1. Zr₁₂Cu₃Ni (space group I4/mmm): HSE06 average DOS within approximately ±0.4 eV of the Fermi level 0.683 states/eV per atom
2. PbCd₂SnSe₄ (space group Pmmm): PBEsol average DOS within approximately ±0.4 eV of the Fermi level 0.177 states/eV per atom
3. ZrPt₃Se₆Te₂ (space group P3m1): HSE06 average DOS within approximately ±0.4 eV of the Fermi level 0.177 states/eV per atom
4. Ag₃CuBr₈ (space group R-3m), under 1 GPa pressure: AM05 average DOS within approximately ±0.4 eV of the Fermi level 0.899 states/eV per atom
5. W₂MoSiC₄ (space group P3m1), ordering with P3m1 symmetry, 10% of pairs unlike: LDA average DOS within approximately ±0.4 eV of the Fermi level 0.530 states/eV per atom
6. ZrPt₂Ga (space group P4₂/mmc): r²SCAN+SOC average DOS within approximately ±0.4 eV of the Fermi level 0.508 states/eV per atom
7. LiO2 (space group Pa-3), at 5 GPa: PBEsol average DOS within approximately ±0.4 eV of the Fermi level 1.126 states/eV per atom
8. Mg₂Hf₂SbAs (space group Cmcm), biaxial ε_∥ = -0.5%, (001) plane: PBEsol average DOS within approximately ±0.4 eV of the Fermi level 0.421 states/eV per atom, E(ε) − E(0) 0.702 meV per atom, average in-plane stress (tensile positive) -1.047 GPa